First-principles data

Formula & Symmetry & Case & Functional & Result \\
\hline
AsGa$_{2}$In$_{2}$Sb$_{3}$ & Cm, No. 8 & (001) in-plane biaxial strain of +0.5% & PET-OMat-S+D3(BJ) (machine-learned potential) & V/N 30.4 Å^3/atom \\
GaI$_{3}$O$_{9}$ & P6$_{3}$, No. 173 & +3.6% (0001) biaxial strain, out-of-plane dimension fixed & CHGNet 0.3.0 (machine-learned potential) & elastic strain energy 4.453 meV atom⁻¹; mean biaxial stress (tension positive) 1.345 GPa \\